First-principles data

According to r2SCAN with semicore states, an O atom (bonded to 1 In and 2 Ga at 1.84 to 2.17 Å) in non-crystalline In–Ga–Zn oxide with [In]:[Ga]:[Zn] = 1:4:1 (quenched structure 5, no defects) (remark: such values missed their lab check; a learned potential made the glass) has a quadrupole coupling C_Q of ¹⁷O of 6.23 MHz.

According to LAK on r2SCAN geometries, an O atom (bonded to 1 In, 1 Ga and 1 Zn; 3.81 Å from the defect) at an O vacancy (charge +2; the missing O was bonded to 3 In; nearest metals In at 2.5 Å, In at 2.6 Å, In at 3.0 Å, Zn at 3.2 Å and Zn at 3.4 Å) in non-crystalline In–Ga–Zn oxide with [In]:[Ga]:[Zn] = 3:1:2 (remark: such values missed their lab check; a learned potential made the glass) has a quadrupole coupling C_Q of ¹⁷O of 4.42 MHz.

At the HSE06 on r2SCAN geometries level, an O atom (bonded to 2 In and 1 Ga; 3.56 Å from the defect) at an O vacancy (charge +2; the missing O was bonded to 2 In and 1 Ga; nearest metals In at 2.1 Å, Ga at 2.2 Å, In at 2.5 Å, In at 2.9 Å and In at 3.1 Å) in amorphous indium gallium oxide with an atomic In:Ga ratio of 1:2 (remark: such values missed their lab check; a learned potential made the glass; includes a lasting rearrangement of the glass) shows a quadrupole coupling C_Q of ¹⁷O of 5.70 MHz.

According to r2SCAN meta-GGA, an O atom (bonded to 3 Ga; 3.39 Å from the defect) at interstitial H (charge -1; as a hydroxyl; nearest metals Ga at 2.5 Å, Ga at 2.5 Å, Ga at 2.6 Å, Ga at 2.6 Å and Ga at 3.0 Å) in amorphous In-Ga oxide (In:Ga = 1:5) (remark: such values missed their lab check; a learned potential made the glass; metals trap two of the electrons, and in HSE06 such forms are almost never as stable as charge +1) has a quadrupole coupling C_Q of ¹⁷O of 6.05 MHz and a field-gradient asymmetry η of 0.14.

At the LAK on r2SCAN geometries level, an O atom (bonded to 2 In and 1 Ga; 2.77 Å from the defect) at an O vacancy (charge 0; the missing O was bonded to 1 In, 1 Ga and 2 Zn; nearest metals Ga at 1.3 Å, Zn at 1.8 Å, Zn at 1.9 Å, In at 2.4 Å and In at 3.3 Å) in non-crystalline In–Ga–Zn oxide with [In]:[Ga]:[Zn] = 2:3:1 (remark: such values missed their lab check; a learned potential made the glass) shows a quadrupole coupling C_Q of ¹⁷O of 5.08 MHz.

At the LAK on r2SCAN geometries level, an O atom (bonded to 4 In; 2.46 Å from the defect) at an O vacancy holding one H (charge +1; as H on metal; the missing O was bonded to 4 In; nearest metals In at 2.0 Å, In at 2.4 Å, In at 2.4 Å, In at 2.9 Å and In at 3.4 Å) in amorphous In-Zn oxide (In:Zn = 5:1) (remark: such values missed their lab check; a learned potential made the glass; the sign means little, as η is near 1) shows a quadrupole coupling C_Q of ¹⁷O of 1.76 MHz.

At the r2SCAN with semicore states level, an O atom (bonded to 2 In and 2 Zn at 1.89 to 2.32 Å) in amorphous In-Zn oxide (In:Zn = 2:1) (defect-free, quenched sample 7) (remark: such values missed their lab check; a learned potential made the glass) shows a quadrupole coupling C_Q of ¹⁷O of 2.67 MHz.

According to r2SCAN with semicore states, an O atom (bonded to 1 Ga and 3 Zn at 1.88 to 2.22 Å) in amorphous gallium zinc oxide with an atomic Ga:Zn ratio of 1:1 (quenched structure 5, no defects) (remark: such values missed their lab check; a learned potential made the glass; the sign means little, as η is near 1) has a quadrupole coupling C_Q of ¹⁷O of -3.51 MHz.

At the HSE06 on r2SCAN geometries level, an O atom (bonded to 4 Zn; 3.19 Å from the defect) at an O vacancy holding one H (charge -1; as H on metal; the missing O was bonded to 2 In and 2 Zn; nearest metals Zn at 2.0 Å, In at 2.0 Å, Zn at 2.2 Å, In at 2.4 Å and Zn at 3.1 Å) in non-crystalline In–Ga–Zn oxide with [In]:[Ga]:[Zn] = 5:1:6 (remark: such values missed their lab check; a learned potential made the glass; it may ionize in a larger cell; metals trap two of the electrons, and in HSE06 such forms are almost never as stable as charge +1; the sign means little, as η is near 1) shows a quadrupole coupling C_Q of ¹⁷O of 2.33 MHz.

At the r2SCAN with semicore states level, an O atom (bonded to 1 In and 2 Ga at 1.82 to 2.10 Å) in non-crystalline In–Ga–Zn oxide with [In]:[Ga]:[Zn] = 3:2:1 (quenched structure 4, no defects) (remark: such values missed their lab check; a learned potential made the glass) shows a quadrupole coupling C_Q of ¹⁷O of 4.82 MHz.

At the r2SCAN meta-GGA level, an O atom (bonded to 2 Ga and 1 Zn; 3.09 Å from the defect) at an O vacancy (charge +2; the missing O was bonded to 1 In and 2 Zn; nearest metals Zn at 2.0 Å, In at 2.0 Å, Zn at 2.1 Å, Ga at 3.5 Å and In at 3.7 Å) in non-crystalline In–Ga–Zn oxide with [In]:[Ga]:[Zn] = 1:2:1 (remark: such values missed their lab check; a learned potential made the glass; includes a lasting rearrangement of the glass) shows a quadrupole coupling C_Q of ¹⁷O of 6.23 MHz and a field-gradient asymmetry η of 0.29.

According to r2SCAN meta-GGA, an O atom (bonded to 2 Ga and 1 Zn; 3.45 Å from the defect) at interstitial H (charge -1; as H on metal; nearest metals Zn at 1.6 Å, In at 2.2 Å, Zn at 2.6 Å, Ga at 2.7 Å and Ga at 3.1 Å) in amorphous In-Ga-Zn oxide (In:Ga:Zn = 1:3:6) (remark: such values missed their lab check; a learned potential made the glass; usually not the lowest form at this charge; includes a lasting rearrangement of the glass) has a quadrupole coupling C_Q of ¹⁷O of 4.74 MHz and a field-gradient asymmetry η of 0.79.

At the LAK on r2SCAN geometries level, an O atom (bonded to 3 In at 2.07 to 2.11 Å) (the higher in coupling of 2 such) in amorphous In2O3 (quenched structure 7, no defects) (remark: such values missed their lab check; a learned potential made the glass) shows a quadrupole coupling C_Q of ¹⁷O of 4.38 MHz.

According to HSE06 on r2SCAN geometries, an O atom (bonded to 1 In and 3 Zn; 3.45 Å from the defect) at interstitial H (charge -1; as a hydroxyl; nearest metals Zn at 2.4 Å, Zn at 2.4 Å, Zn at 2.4 Å, Zn at 2.4 Å and In at 2.5 Å) in amorphous indium zinc oxide with an atomic In:Zn ratio of 1:2 (remark: such values missed their lab check; a learned potential made the glass; it may ionize in a larger cell; metals trap two of the electrons, and in HSE06 such forms are almost never as stable as charge +1) has a quadrupole coupling C_Q of ¹⁷O of -3.95 MHz.

According to r2SCAN with semicore states, an O atom (bonded to 3 Ga at 1.87 to 1.97 Å) in amorphous Ga2O3 (quenched structure 5, no defects) (remark: such values missed their lab check; a learned potential made the glass) has a quadrupole coupling C_Q of ¹⁷O of 5.18 MHz.

At the r2SCAN with semicore states level, an O atom (bonded to 3 Ga and 1 Zn at 1.88 to 2.33 Å) in amorphous Ga-Zn oxide (Ga:Zn = 5:1) (defect-free, quenched sample 4) (remark: such values missed their lab check; a learned potential made the glass) shows a quadrupole coupling C_Q of ¹⁷O of 3.67 MHz.

At the HSE06 on r2SCAN geometries level, an O atom (bonded to 2 In and 1 Zn; to 2 In, 1 Ga and 1 Zn without the defect; 2.95 Å from the defect) at an O vacancy with one H 2.1 Å away (charge -1; as H on metal; the missing O was bonded to 2 In, 1 Ga and 1 Zn; the metals nearest to the vacant site are In at 1.3 Å, In at 2.1 Å, Ga at 2.3 Å, Zn at 2.7 Å and Ga at 3.4 Å) in a-InGaZnO4 model prepared by cooling at 3 K/ps (remark: such values missed their lab check; a learned potential made the glass; metals trap two of the electrons, and in HSE06 such forms are almost never as stable as charge +1) shows a quadrupole coupling C_Q of ¹⁷O of -3.04 MHz.

According to LAK on r2SCAN geometries, an O atom (bonded to 2 Ga and 1 Zn at 1.80 to 1.98 Å) in amorphous gallium zinc oxide with an atomic Ga:Zn ratio of 2:1 (quenched structure 6, no defects) (remark: such values missed their lab check; a learned potential made the glass) has a quadrupole coupling C_Q of ¹⁷O of 4.93 MHz.

According to LAK on r2SCAN geometries, an O atom (bonded to 4 In; 3.61 Å from the defect) at an O vacancy holding one H (charge +1; as H on metal; the missing O was bonded to 3 In; nearest metals In at 2.1 Å, In at 2.3 Å, In at 2.5 Å, In at 3.1 Å and In at 3.2 Å) in non-crystalline In–Ga–Zn oxide with [In]:[Ga]:[Zn] = 4:1:1 (remark: such values missed their lab check; a learned potential made the glass) has a quadrupole coupling C_Q of ¹⁷O of -2.06 MHz.

According to r2SCAN meta-GGA, an O atom (bonded to 2 In and 2 Zn; 3.59 Å from the defect) at an O vacancy holding one H (charge +1; as H on metal; the missing O was bonded to 3 In and 1 Zn; nearest metals Zn at 1.8 Å, In at 2.2 Å, In at 2.3 Å, In at 2.8 Å and In at 2.9 Å) in amorphous indium zinc oxide with an atomic In:Zn ratio of 1:1 (remark: such values missed their lab check; a learned potential made the glass) has a quadrupole coupling C_Q of ¹⁷O of 1.67 MHz and a field-gradient asymmetry η of 0.81.

According to HSE06 on r2SCAN geometries, an O atom (bonded to 2 In and 1 Ga; 3.22 Å from the defect) at an O vacancy (charge 0; the missing O was bonded to 1 In and 3 Zn; nearest metals Zn at 1.5 Å, Zn at 1.6 Å, Zn at 1.6 Å, In at 2.4 Å and Zn at 3.6 Å) in non-crystalline In–Ga–Zn oxide with [In]:[Ga]:[Zn] = 1:1:4 (remark: such values missed their lab check; a learned potential made the glass) has a quadrupole coupling C_Q of ¹⁷O of 4.13 MHz.

According to HSE06 on r2SCAN geometries, an O atom (bonded to 2 In and 2 Ga; 2.72 Å from the defect) at an O vacancy with one H 3.2 Å away (charge -1; as H on metal; the missing O was bonded to 1 In, 1 Ga and 2 Zn; the metals nearest to the vacant site are Ga at 1.5 Å, In at 1.9 Å, Zn at 2.2 Å, In at 3.0 Å and In at 3.6 Å) in non-crystalline In–Ga–Zn oxide with [In]:[Ga]:[Zn] = 2:1:2 (remark: such values missed their lab check; a learned potential made the glass; metals trap two of the electrons, and in HSE06 such forms are almost never as stable as charge +1) has a quadrupole coupling C_Q of ¹⁷O of -2.76 MHz.

According to r2SCAN meta-GGA, an O atom (bonded to 2 In, 1 Ga and 1 Zn; 2.84 Å from the defect) at interstitial H (charge -1; as H on metal; nearest metals Zn at 1.6 Å, In at 2.0 Å, In at 2.7 Å, Ga at 3.1 Å and In at 3.4 Å) in non-crystalline In–Ga–Zn oxide with [In]:[Ga]:[Zn] = 3:1:1 (remark: such values missed their lab check; a learned potential made the glass; usually not the lowest form at this charge) has a quadrupole coupling C_Q of ¹⁷O of -3.46 MHz and a field-gradient asymmetry η of 0.41.

According to HSE06 on r2SCAN geometries, an O atom (bonded to 2 In and 1 Ga; 3.27 Å from the defect) at interstitial H (charge +1; as a hydroxyl; nearest metals In at 2.5 Å, In at 2.5 Å, In at 2.8 Å, In at 3.0 Å and In at 3.1 Å) in amorphous In-Ga oxide (In:Ga = 2:1) (remark: such values missed their lab check; a learned potential made the glass) has a quadrupole coupling C_Q of ¹⁷O of 3.22 MHz.